Calculated properties

With PET-OMat-S (machine-learned potential), we obtain for Ce2Mn3FeGe4 (C222) a Voigt–Reuss–Hill shear modulus of 48.69 GPa, an E_VRH of 125.6 GPa, a highest Γ-point phonon frequency of the simulation cell of 281.4 cm-1, a Poisson's ratio (Voigt–Reuss–Hill average) of 0.290, a polycrystalline longitudinal elastic wave velocity v_l of 4.642 km/s and a polycrystalline transverse sound velocity of 2.525 km/s.

Calculations on MgMnF4 (C2/c) with GGA-PBEsol yield a Voigt–Reuss–Hill shear modulus of 35.92 GPa, an E_VRH of 94.35 GPa, a highest spin moment of any atom of 4.358 μ_B, a Poisson's ratio (Voigt–Reuss–Hill average) of 0.313, a polycrystalline longitudinal elastic wave velocity v_l of 5.929 km/s and a polycrystalline transverse sound velocity of 3.092 km/s.

Calculations on La3Rh2AgIn3 (P-62m) with PET-MAD-S 1.6 (machine-learned potential) yield a Voigt–Reuss–Hill shear modulus of 30.36 GPa, an E_VRH of 80.27 GPa, an elastic modulus C11 of 103.7 GPa, an elastic modulus C12 of 52.77 GPa, an elastic modulus C13 of 62.70 GPa and an elastic modulus C33 of 116.5 GPa.

Calculations on Ni3AgSn2Bi (Cm) with PET-OMat-S (machine-learned potential) yield a Voigt–Reuss–Hill shear modulus of 30.73 GPa, an E_VRH of 83.24 GPa, a Poisson's ratio (Voigt–Reuss–Hill average) of 0.354, a polycrystalline longitudinal elastic wave velocity v_l of 3.796 km/s, a polycrystalline transverse sound velocity of 1.803 km/s and a Debye characteristic temperature from elastic data of 229.0 K.

With PET-OMat-S (machine-learned potential), we obtain for La3YBi2Sb2 (Cmmm) a Voigt–Reuss–Hill shear modulus of 24.67 GPa, an E_VRH of 63.53 GPa, a highest Γ-point phonon frequency of the simulation cell of 143.9 cm-1, a ΔH_mix relative to La3YSb4 (Cmmm) and La3YBi4 (Cmmm) of 6.421 meV atom⁻¹, a Poisson's ratio (Voigt–Reuss–Hill average) of 0.288 and a polycrystalline longitudinal elastic wave velocity v_l of 3.445 km/s.

Calculations on Hf5TaW2C8 (P2/m) with MACE-MPA-0 (machine-learned potential) yield a Voigt–Reuss–Hill shear modulus of 209.1 GPa, an E_VRH of 518.4 GPa, a highest Γ-point phonon frequency of the simulation cell of 699.9 cm-1, a ΔH_mix relative to Ta3WC4 (R-3m) and Hf3WC4 (R-3m) of -25.38 meV atom⁻¹, a Poisson's ratio (Voigt–Reuss–Hill average) of 0.239 and a polycrystalline longitudinal elastic wave velocity v_l of 6.693 km/s.

With HSE, we obtain for rhombohedral BaTiO3 (remark: doubtful: two programs disagree under PBEsol) a Voigt–Reuss–Hill shear modulus of 47.25 GPa, an E_VRH of 123.8 GPa, a Poisson's ratio (Voigt–Reuss–Hill average) of 0.310, a polycrystalline longitudinal elastic wave velocity v_l of 5.352 km/s, a polycrystalline transverse sound velocity of 2.809 km/s and a Debye characteristic temperature from elastic data of 398.5 K. Experiment gives BaTiO3 (P4mm) a shear modulus of 38 GPa (ceramic, 298 K, about 99% dense, ultrasonic), a Young's modulus of 113 GPa (piezoelectric ceramic), a Poisson's ratio of 0.3 (ceramic, poled, 5.55 g/cm3), a longitudinal speed of sound of 5.5 km/s and a transverse speed of sound of 3.03 km/s (density 5.5 g/cm3).

Calculations on SiGeS4 (P2_1) with PET-MAD-S 1.6+D3(BJ) (machine-learned potential) yield a Voigt–Reuss–Hill shear modulus of 10.49 GPa, an E_VRH of 26.21 GPa, a highest Γ-point phonon frequency of the simulation cell of 561.8 cm-1, a ΔH_mix relative to SiS2 (P21/c) and GeS2 (P21/c) of 0.210 meV atom⁻¹ and a Poisson's ratio (Voigt–Reuss–Hill average) of 0.249.

With MACE-MPA-0 (machine-learned potential), we obtain for Hf2Fe2Ir4Co3NiGa4 (Fmm2) a Voigt–Reuss–Hill shear modulus of 61.59 GPa, an E_VRH of 167.8 GPa, a highest Γ-point phonon frequency of the simulation cell of 233.3 cm-1, a ΔH_mix relative to HfFeIr2Co2Ga2 (P-4m2) and HfFeIr2Ni2Ga2 (P-4m2) of 3.031 meV atom⁻¹, a Poisson's ratio (Voigt–Reuss–Hill average) of 0.363 and a polycrystalline longitudinal elastic wave velocity v_l of 4.694 km/s.

Calculations on Sr7CaNi2S12 (R32) with PET-OMat-S (machine-learned potential) yield a Voigt–Reuss–Hill shear modulus of 25.19 GPa, an E_VRH of 64.17 GPa, a highest Γ-point phonon frequency of the simulation cell of 285.2 cm-1, a ΔH_mix relative to Ca4NiS6 (R-3c) and Sr4NiS6 (R-3c) of -8.780 meV atom⁻¹, a Poisson's ratio (Voigt–Reuss–Hill average) of 0.274 and a polycrystalline longitudinal elastic wave velocity v_l of 4.670 km/s.

Calculations on Ca2RuH6 (Fm-3m) with r²SCAN yield a Voigt–Reuss–Hill shear modulus of 44.99 GPa, an E_VRH of 108.5 GPa, an elastic modulus C11 of 132.1 GPa, an elastic modulus C12 of 26.37 GPa, an elastic modulus C44 of 40.40 GPa and a Poisson's ratio (Voigt–Reuss–Hill average) of 0.206.

Calculations on La2BiTe (I4_1/amd) with PET-MAD-S 1.6 (machine-learned potential) yield a Voigt–Reuss–Hill shear modulus of 21.17 GPa, an E_VRH of 55.42 GPa, an elastic modulus C11 of 116.7 GPa, an elastic modulus C12 of 13.60 GPa, an elastic modulus C13 of 14.60 GPa and an elastic modulus C33 of 116.6 GPa.

Calculations on Pd3Se2 (R32) with PET-OMat-S (machine-learned potential) yield a Voigt–Reuss–Hill shear modulus of 27.06 GPa, an E_VRH of 73.80 GPa, an elastic modulus C11 of 136.7 GPa, an elastic modulus C12 of 89.84 GPa, an elastic modulus C13 of 58.09 GPa and an elastic modulus C33 of 131.7 GPa.

Calculations on Zr3SiO (Cmcm) with SevenNet-0 (machine-learned potential) yield a Voigt–Reuss–Hill shear modulus of 58.78 GPa, an E_VRH of 159.0 GPa and a Poisson's ratio (Voigt–Reuss–Hill average) of 0.352.

With PET-OMat-S+D3(BJ) (machine-learned potential), we obtain for Ba3ZnNi2O6 (C2) a Voigt–Reuss–Hill shear modulus of 24.98 GPa, an E_VRH of 68.21 GPa, a highest Γ-point phonon frequency of the simulation cell of 605.6 cm-1, a ΔH_mix relative to BaZnO2 (P3121) and BaNiO2 (P3121) of 2.721 meV atom⁻¹, a Poisson's ratio (Voigt–Reuss–Hill average) of 0.365 and a polycrystalline longitudinal elastic wave velocity v_l of 4.573 km/s.

With MACE-MPA-0 (machine-learned potential), we obtain for Zr7TiCo2Ag6 (I4mm) a Voigt–Reuss–Hill shear modulus of 26.99 GPa, an E_VRH of 74.59 GPa, a highest Γ-point phonon frequency of the simulation cell of 206.4 cm-1, a ΔH_mix relative to Ti4CoAg3 (P4/mmm) and Zr4CoAg3 (P4/mmm) of -5.531 meV atom⁻¹, a Poisson's ratio (Voigt–Reuss–Hill average) of 0.382 and a polycrystalline longitudinal elastic wave velocity v_l of 4.197 km/s.

With GGA-PBEsol, we obtain for ScAlO3 (P2_1/m) a Voigt–Reuss–Hill shear modulus of 72.77 GPa, an E_VRH of 188.6 GPa, a Poisson's ratio (Voigt–Reuss–Hill average) of 0.296, a polycrystalline longitudinal elastic wave velocity v_l of 8.627 km/s and a polycrystalline transverse sound velocity of 4.644 km/s. Measurements on ScAlO3 (Pnma) find a longitudinal speed of sound of 9.25 km/s (polycrystal, bulk density 4.15 g/cm3) and a transverse speed of sound of 4.86 km/s (polycrystal, bulk density 4.15 g/cm3). Measurements on ScAlO3 (perovskite, Pnma) find a shear modulus of 140 GPa (isotropic aggregate).

Calculations on ScSbSe2S (Pm) with PET-OMat-S+D3(BJ) (machine-learned potential) yield a Voigt–Reuss–Hill shear modulus of 17.98 GPa, an E_VRH of 46.22 GPa, a highest Γ-point phonon frequency of the simulation cell of 287.4 cm-1, a ΔH_mix relative to ScSbSe3 (P21/m) and ScSbS3 (P21/m) of 5.834 meV atom⁻¹ and a Poisson's ratio (Voigt–Reuss–Hill average) of 0.285.

With rVV10, we obtain for TaTe3 (P21/m) a Voigt–Reuss–Hill shear modulus of 20.08 GPa, an E_VRH of 51.49 GPa and a Poisson's ratio (Voigt–Reuss–Hill average) of 0.282.

Calculations on Ti2Ni2Al (P4/mbm) with SevenNet-l3i5 (machine-learned potential) yield a Voigt–Reuss–Hill shear modulus of 33.34 GPa, an E_VRH of 93.11 GPa, an elastic modulus C11 of 196.3 GPa, an elastic modulus C12 of 148.1 GPa, an elastic modulus C13 of 135.7 GPa and an elastic modulus C33 of 149.3 GPa.

Calculations on Hf2TiGe2 (P4/mbm) with PET-OMat-S (machine-learned potential) yield a Voigt–Reuss–Hill shear modulus of 75.79 GPa, an E_VRH of 191.0 GPa, an elastic modulus C11 of 227.0 GPa, an elastic modulus C12 of 68.06 GPa, an elastic modulus C13 of 103.9 GPa and an elastic modulus C33 of 189.5 GPa.

Calculations on MgMnBi2S4Br2 (C2/m) with PET-OMat-S (machine-learned potential) (remark: not the ground state) yield a Voigt–Reuss–Hill shear modulus of 18.58 GPa, an E_VRH of 47.11 GPa, a Poisson's ratio (Voigt–Reuss–Hill average) of 0.268, a polycrystalline longitudinal elastic wave velocity v_l of 3.306 km/s, a polycrystalline transverse sound velocity of 1.861 km/s and a Debye characteristic temperature from elastic data of 212.8 K.

With MACE-MPA-0 (machine-learned potential), we obtain for BaCu2P2 (I4/mmm) a Voigt–Reuss–Hill shear modulus of 27.81 GPa, an E_VRH of 71.85 GPa, an elastic modulus C11 of 134.5 GPa, an elastic modulus C12 of 8.21 GPa, an elastic modulus C13 of 44.94 GPa and an elastic modulus C33 of 64.76 GPa.

Calculations on V3Cr4 (R3m) with SevenNet-l3i5 (machine-learned potential) yield a Voigt–Reuss–Hill shear modulus of 65.96 GPa, an E_VRH of 181.2 GPa, an elastic modulus C11 of 342.0 GPa, an elastic modulus C12 of 195.8 GPa, an elastic modulus C13 of 191.2 GPa and an elastic modulus C33 of 313.8 GPa.